Computed values

Formula	Space group	Case	Functional	Result
ordered Si0.5Sn0.5	Fmmm	-2.4% isotropic strain within the (010) plane	PET-OMat-S (machine-learned potential)	strain energy 10.84 meV per atom; mean in-plane normal stress in the tension-positive convention -2.500 GPa
In3AsSb2	Imm2	under biaxial strain of +2.25% in the (001) plane, other dimensions fixed	r2SCAN+D3(BJ)-ATM	strain energy 10.56 meV per atom; mean in-plane normal stress in the tension-positive convention 2.204 GPa
ordered Cu2Sb0.5As0.5	P4mm	+2% [100] uniaxial strain, lateral dimensions fixed	PET-OMAD-S (machine-learned potential)	strain energy 2.657 meV per atom; axial stress under uniaxial loading (tensile positive) 2.848 GPa
Pt10Tl2AsP	Pmmm	under uniaxial strain of -2.4% in the [100] direction	PET-OMAD-S (machine-learned potential)	strain energy 3.209 meV per atom; axial stress under uniaxial loading (tensile positive) -2.599 GPa
ordered Zr0.5Ti0.5Ge	Amm2	under uniaxial strain of +0.75% in the [100] direction	PET-OMat-S (machine-learned potential)	strain energy 0.425 meV per atom; axial stress under uniaxial loading (tensile positive) 0.980 GPa
Hf2TiSe4Te2	P3m1	+2.4% biaxial strain in the (0001) plane, other dimensions held	rev-vdW-DF2	strain energy 10.41 meV per atom; mean in-plane normal stress in the tension-positive convention 2.630 GPa
BiTeCl	P63mc	+2% isotropic strain within the (0001) plane	PET-MAD-S 1.6+D3(BJ) (machine-learned potential)	strain energy 4.056 meV per atom; mean in-plane normal stress in the tension-positive convention 0.971 GPa
La3Ru8B6	Fmmm	strained +3.6% in shear between [100] and [001]	PET-OMat-S (machine-learned potential)	strain energy 4.325 meV per atom; shear stress 2.685 GPa
ordered W0.75Mo0.25S2	P-6m2	under biaxial strain of +2.25% in the (0001) plane, other dimensions fixed	CHGNet 0.3.0+D3(BJ) (machine-learned potential)	strain energy 13.28 meV per atom; mean in-plane normal stress in the tension-positive convention 5.214 GPa
SnCSi6	R3m	+1% biaxial strain in the (0001) plane	GGA-PBE	strain energy 2.387 meV per atom; mean in-plane normal stress in the tension-positive convention 2.022 GPa
TiNbAlC	P-3m1	+0.75% isotropic strain within the (0001) plane	PET-MAD-S 1.6 (machine-learned potential)	strain energy 1.470 meV per atom; mean in-plane normal stress in the tension-positive convention 2.189 GPa
ordered Cd0.4Zn0.6S	R3m	-2% isotropic strain within the (11-20) plane	Stillinger-Weber (force field)	strain energy 8.512 meV per atom; mean in-plane normal stress in the tension-positive convention -3.240 GPa
zinc-blende AlAs	F-43m	-3% uniaxial strain along [111], other dimensions held	GGA-PBE	strain energy 9.375 meV per atom; axial stress under uniaxial loading (tensile positive) -4.261 GPa
ScCu2InO4	C2/m	-1.5% isotropic strain within the (001) plane	GGA-PBEsol	strain energy 4.383 meV per atom; mean in-plane normal stress in the tension-positive convention -3.497 GPa
ordered MgS0.5Se0.5	P-4m2	-1% isotropic strain within the (001) plane	r2SCAN+rVV10	strain energy 0.772 meV per atom; mean in-plane normal stress in the tension-positive convention -0.521 GPa
HfNiSi	F-43m	-1.5% isotropic strain within the (001) plane	SevenNet-0 (machine-learned potential)	strain energy 5.271 meV per atom; mean in-plane normal stress in the tension-positive convention -3.504 GPa